BaNiO3 (space group P63cm), temperature: 300; DFT (r2SCAN); lattice thermal conductivity along c at 300 K by the Boltzmann equation in r2SCAN: 37.37 W/(m K)
triclinic CuIn3Se5(01-1) surface (space group P1, No. 1); r2SCAN+rVV10; surface energy: 0.58 J/m²
orthorhombic Al2CdN4Si (space group Cmc2_1, No. 36); r2SCAN+rVV10; calculated band gap: 2.75 eV
monoclinic BaN4O2SrW2 (space group Pc, No. 7); r2SCANh (remark: without LO-TO splitting); highest zone-center phonon frequency: 1046 cm⁻¹
monoclinic S11TeZr4 (space group Pm, No. 6); r2SCAN+rVV10; net magnetic moment: 0.00 μB per atom
rhombohedral C4CuGa7Ta16(20-25) surface (space group R3m, No. 160); DFT (r2SCAN); surface energy: 2.56 J/m²
orthorhombic GeSc2Si (space group Amm2, No. 38), spin-orbit: if heavy; phonons alone in r2SCAN, at 300 K; phonon-limited resistivity at 300 K in r2SCAN, with any correction for spin-orbit coupling: 19.23 μΩ cm; mean free path of electrons at 300 K in r2SCAN, with any correction for spin-orbit coupling: 9.1 nm
trigonal calcium metaniobate(01-12) surface (space group P-3, No. 147); DFT (r2SCAN); surface energy: 0.84 J/m²